{"compound": "dimerized (100) surface of Si0.5Ge0.5 with (2×1) periodicity and one chlorine atom adsorbed on each dimer atom", "system": "Si atom (in C6H16NSi; bonded to 2 H and N, and to Cl of the surface) of reacted SiH3(NiPr2) (split into C6H16ClNSi (with Cl from the slab, with no bond to the surface) and H (on Ge)), coverage 0.82 × 10¹⁴ cm⁻²", "method": "HSE06 ΔSCF on r²SCAN+rVV10 geometries", "remark": "its lab check passed, but had no case like this; one random arrangement of the alloy; other products may be lower", "core-level Si 2p3/2 binding energy (from the vacuum level of the adsorbate-free surface, calibrated to one measured line) [eV]": 106.46, "core-level Si 2p3/2 binding-energy shift (relative to the substrate's own line) [eV]": 1.03}
{"compound": "bare monoclinic ZrO2(-111)", "system": "Si atom (bonded to 3 H and N, and to O of the surface) of intact adsorbed SiH3(NiPr2), coverage 0.75 per nm²", "method": "PBEsol ΔSCF on r²SCAN+rVV10 geometries", "remark": "its lab check passed, but had no case like this", "core-level Si 2p3/2 binding energy (from the vacuum level of the adsorbate-free surface, calibrated to one measured line) [eV]": 105.79}
{"compound": "clean Si(100)-p(2×2) surface with asymmetric dimers", "system": "surface Si atom (bonded to 3 Si, and to N of the adsorbate; 0.3 Å below the adsorbate-free surface's top heavy atom; one of 2 alike) beside the adsorbed product of the step Ti(NMe2)4 → Ti(NMe2)3* + NMe2*, coverage 0.85 × 10¹⁴ cm⁻²", "method": "PBEsol ΔSCF on r²SCAN+rVV10 geometries", "remark": "its lab check passed, but had no case like this; the product may have lower forms", "core-level Si 2p3/2 binding energy (from the vacuum level of the adsorbate-free surface, calibrated to one measured line) [eV]": 104.76, "core-level Si 2p3/2 binding-energy shift (relative to the substrate's own line) [eV]": 0.42}
{"compound": "α-cristobalite SiO2(101) with 4.9 single silanols per nm²", "system": "Si atom (in a molecule with no bond to the surface; bonded to 3 H and N) of intact adsorbed SiH3(NMe2), coverage 0.61 per nm²", "method": "r²SCAN ΔSCF on r²SCAN+rVV10 geometries", "remark": "its lab check passed, but had no case like this", "core-level Si 2p3/2 binding energy (from the vacuum level of the adsorbate-free surface, calibrated to one measured line) [eV]": 106.85, "core-level Si 2p3/2 binding-energy shift (relative to the substrate's own line) [eV]": -1.80, "initial-state part of the Si 2p3/2 shift (relative to the substrate's own line) [eV]": -1.60, "final-state (screening) part of the Si 2p3/2 shift (relative to the substrate's own line) [eV]": -0.20}
{"compound": "amorphous HfO2 with 6.7 F per nm²", "system": "Si atom (bonded to 3 H and Si; one of 2 alike) of intact adsorbed Si2H6, coverage 0.84 per nm²", "method": "r²SCAN ΔSCF on r²SCAN+rVV10 geometries", "remark": "its lab check passed, but had no case like this; one small patch, and a learned potential made the glass; the surface is metastable, as it has a lower form", "core-level Si 2p3/2 binding energy (from the vacuum level of the adsorbate-free surface, calibrated to one measured line) [eV]": 106.66}